We ran r²SCAN on monoclinic AlLa₂Pd₄Pt₂ (C2/m, No. 12) and found that its volume is 19.0 Å³/atom.
We ran optPBE-vdW on tetragonal Al₃Cu₂Ni (P4/mmm, No. 123) (in the unit cell of Ru₂NiAl₃) and found that its density of states within about 0.2 eV of the Fermi level is 0.226 states/eV per atom.
We ran OFR2 on tetragonal Ca₄ClS₂Sb (I4/mmm, No. 139) and found that its hole mass (harmonic mean over directions) is 0.437 m_e.
We ran r²SCAN on orthorhombic Cu₂S₂SnTe (Imm2, No. 44) and found that its bulk modulus is 64 GPa.
We ran r²SCAN+rVV10 on tetragonal Ba₂N₅Zr₂ (P4/mmm, No. 123) and found that its energy of formation is -1.06 eV/atom.
When tetragonal AgAl₃Co₃ (I4mm, No. 107) (in the unit cell of Co₃AgCu₃) is calculated with PBEsol+DMFT, the calculated band gap is 0.00 eV.
We ran r²SCAN on trigonal Al₄As₅In₂Sb (P3m1, No. 156) ((0001)-plane biaxial strain: +1%, cell clamped out of plane) and found that its calculated smallest direct gap is 0.806 eV.
We ran optB88-vdW on tetragonal AsB₂P (I4̄2d, No. 122) (+1.6% [001] uniaxial strain, lateral dimensions fixed) and found that its calculated band gap is 1.26 eV.